r2SCAN meta-GGA predicts that KLaZr2O6 [P4/mmm] has a D_calc of 5.373 g cm⁻³, an average distance from each atom to its closest neighbor of 2.225 Å, a lattice constant a of 4.115 Å, a c-axis lattice parameter of 8.332 Å and an average nearest-neighbor distance at the 6-coordinate Zr site of 2.080 Å.
DFT (PBEsol) gives LaCoPdSi2 [I-4m2] a D_calc of 7.128 g cm⁻³, an average distance from each atom to its closest neighbor of 2.549 Å, a lattice constant a of 4.110 Å, a c-axis lattice parameter of 9.939 Å and an average nearest-neighbor distance at the 4-coordinate Pd site of 2.394 Å.
DFT (PBEsol) predicts that TiMo4N5 [R-3m] has a D_calc of 8.590 g cm⁻³, an average distance from each atom to its closest neighbor of 2.120 Å, a lattice constant a of 2.897 Å, a c-axis lattice parameter of 40.02 Å and an average nearest-neighbor distance at the 6-coordinate Mo site of 2.163 Å.
DFT (PBEsol) predicts that cobalt digermanide [I4/mmm] has a D_calc of 8.225 g cm⁻³, an average distance from each atom to its closest neighbor of 2.532 Å, a lattice constant a of 3.262 Å, a c-axis lattice parameter of 7.749 Å and a shortest Co–X distance (X any atom) of 2.620 Å. In experiments on CoGe2 (face-centered orthorhombic), the density is 7.5 g/cm³.